Crystal  Space group  System  Theory  Remark  Result
α-rubidium azide  -  Na dopant on a Rb site, 1-in-8 replacement  PBEsol+D3  doubtful: it includes the strain energy of another functional's geometry  substitution energy E_sub 0.77 eV
WCl3Br  Immm  neutral interstitial Br, 30-atom cell, μi = μi(pure element)  r2SCAN+D3(BJ)  -  defect formation energy 1.22 eV
MgRu2Ge2  I4/mmm  -  r2SCAN+SOC  doubtful: it includes the strain energy of another functional's geometry  ΔHf -0.25 eV per atom
CaPtZnAl2(100) surface  I4mm  12.4 Å thick  r2SCAN  -  density of electronic states g(E) within roughly 0.2 eV on either side of the Fermi level 0.535 states/eV per atom
Mg2MnSe3(100) surface  Imm2  8.4 Å thick  HSE12  not the ground state  ionization potential 6.61 eV
Cs2GeCl4Br2(100) surface  I4/mmm  11.1 Å thick  SCAN+rVV10  doubtful: it includes the strain energy of another functional's geometry  E_surf 0.18 J/m2
In3AlSb3As  Pm  -  MS-PBEl  -  cell volume per atom 32.4 Å³/atom
Ba3AlO5  I4/mcm  Cd dopant on an Al site, 1-in-8 replacement  r2SCAN  -  substitution energy E_sub 8.09 eV
MgAg4Al2  R-3m  -  PBEsol+SOC  -  density of electronic states g(E) within roughly 0.2 eV on either side of the Fermi level 0.280 states/eV per atom
Mn2TiCrTe6  R3  Sn dopant on a Mn site (next to 6 Te and 1 Ti), 1-in-8 replacement  mBEEF  -  density of electronic states g(E) within roughly 0.4 eV on either side of the Fermi level 0.461 states/eV per atom; near-EF spin polarization 6.05 %; M_tot per cell 7.02 μB; largest local magnetic moment (spin contribution) 3.995 μB
beryllium oxide (BeO)  P63/m  (0001) facet, 6.9 Å thick  r2SCAN  -  E_surf 1.33 J/m2
CaPb2Br6  C2/m  -  rVV10  -  frequency of the lowest Γ-point optical mode (negative values denote imaginary frequencies) 29.65 cm^-1
K2RbAg3O6  P2/m  -  SevenNet-l3i5 (machine-learned potential)  -  ΔHf -0.66 eV per atom
LiSnS2  R-3m  (10-10) surface, 5.4 Å film  HSE06  -  density of electronic states g(E) within roughly 0.2 eV on either side of the Fermi level 0.091 states/eV per atom
manganese gallate (MnGa2O4)  C2/m  (110) facet, 14.3 Å thick  PBEsol+DMFT  not the ground state  largest paramagnetic-state d-shell local moment at long times 4.846 μB; largest unscreened (instantaneous) d-shell local moment 4.861 μB
rhombohedral B13C2  -  Ga dopant on a B site (next to 5 B and 1 C), 1-in-52 replacement  optB86b-vdW  -  density of electronic states g(E) within roughly 0.4 eV on either side of the Fermi level 0.181 states/eV per atom
In2BiTe  R-3m  neutral vacant In site, 28 atoms per supercell  PBEsol  doubtful  density of electronic states g(E) within roughly 0.4 eV on either side of the Fermi level 0.458 states/eV per atom
Zr7C2N5  P-1  neutral vacant N site (site 1 of 3), 28 atoms per supercell  r2SCAN+D3(BJ)-ATM  -  density of electronic states g(E) within roughly 0.4 eV on either side of the Fermi level 0.286 states/eV per atom
PtPdSe4  C2/m  free-standing 2D crystal, 2-layer stack  r2SCAN+D3(BJ)  -  energy of cleavage 0.57 J/m2
ScPd2Pb  Fm-3m  Bi dopant on a Pb site, with 25% bismuth  PBEsol  -  density of electronic states g(E) within roughly 0.4 eV on either side of the Fermi level 0.469 states/eV per atom
Zn5SeTe4(100) surface  I-4m2  4.2 Å thick  HSE06  -  computed bandgap 2.85 eV
lithium oxide (Li2O)  P42/mnm  N dopant on an O site, 1-in-8 replacement  HSE06  -  substitution energy E_sub 5.73 eV
CaRhAl5  P4/mmm  -  r2SCAN  -  lattice parameter a 4.293 angstrom; lattice parameter c 6.879 angstrom
Pd2P  Cmc21  -  PBEsol  -  cell volume per atom 14.2 Å³/atom
CaNbO3  R3c  Na substituting for Ca, 1 in 6  r2SCAN+rVV10  -  substitution energy E_sub 0.99 eV
ZrSeHI  R3m  -  PET-MAD-S 1.6+D3(BJ) (machine-learned potential)  -  ΔHf -1.23 eV per atom
C14 TaCo2  P63/mmc  -  PBEsol  -  density of electronic states g(E) within roughly 0.4 eV on either side of the Fermi level 1.415 states/eV per atom; largest local magnetic moment (spin contribution) 0.000 μB
NbCuSe2  P63mc  -  rVV10  -  density of electronic states g(E) within roughly 0.4 eV on either side of the Fermi level 0.111 states/eV per atom
YScPd2  Fm-3m  -  SevenNet-l3i5 (machine-learned potential)  without LO-TO splitting  highest phonon wavenumber at q = 0 (without LO–TO splitting) 200 cm^-1
KOsOCl4  C2/m  -  r2SCAN+D3(BJ)  doubtful  largest local magnetic moment (spin contribution) 0.445 μB
RuIr3(111) surface  Pm-3m  8.8 Å thick  PBEsol  -  work function 5.52 eV
RbLiBr2  Immm  (100) surface, 8.5 Å film  HSE06  -  ionization potential 6.83 eV